Computed values

Crystal	Case	Method	Remark	Result
In-Zn-O in the amorphous phase (In:Zn at. ratio 1:2)	Zn atom (bonded to 4 O; 3.77 Å from the defect) at interstitial H (charge -1; as a hydroxyl; nearest metals Zn at 2.2 Å, Zn at 2.2 Å, Zn at 2.6 Å, In at 2.7 Å and In at 2.9 Å)	HSE06 on r2SCAN geometries	such values missed their lab check; a learned potential made the glass; it may ionize in a larger cell; metals trap two of the electrons, and in HSE06 such forms are almost never as stable as charge +1	⁶⁷Zn quadrupolar coupling constant C_Q 12.5 MHz
Ga-Zn-O in the amorphous phase (Ga:Zn at. ratio 1:2)	Zn atom (bonded to 4 O; to 3 O without the defect; 3.69 Å from the defect) at an O vacancy (charge +2; the missing O was bonded to 3 Zn; nearest metals Zn at 2.1 Å, Zn at 2.7 Å, Zn at 2.7 Å, Ga at 3.2 Å and Zn at 3.3 Å)	r²SCAN	such values missed their lab check; a learned potential made the glass; includes a lasting rearrangement of the glass	⁶⁷Zn quadrupolar coupling constant C_Q 27.1 MHz; quadrupolar asymmetry 0.19
In-Zn-O in the amorphous phase (In:Zn at. ratio 1:5)	Zn atom (bonded to 4 O; 3.69 Å from the defect) at an O vacancy (charge 0; the missing O was bonded to 1 In and 3 Zn; nearest metals Zn at 1.3 Å, Zn at 1.5 Å, Zn at 2.1 Å, In at 2.6 Å and In at 3.4 Å)	HSE06 on r2SCAN geometries	such values missed their lab check; a learned potential made the glass; includes a lasting rearrangement of the glass	⁶⁷Zn quadrupolar coupling constant C_Q 36.4 MHz
amorphous In-Ga-Zn-O (In:Ga:Zn = 2:1:3)	Zn atom (bonded to 5 O; 2.15 Å from the defect) at an O vacancy with two H 3.6 and 3.9 Å away (charge +2; as one H on metal and a hydroxyl; the missing O was bonded to 1 In and 3 Zn; the metals nearest to the vacant site are Zn at 1.7 Å, Zn at 2.2 Å, Zn at 2.2 Å, In at 2.5 Å and Zn at 3.0 Å)	r²SCAN	such values missed their lab check; a learned potential made the glass	⁶⁷Zn quadrupolar coupling constant C_Q -24.1 MHz; quadrupolar asymmetry 0.76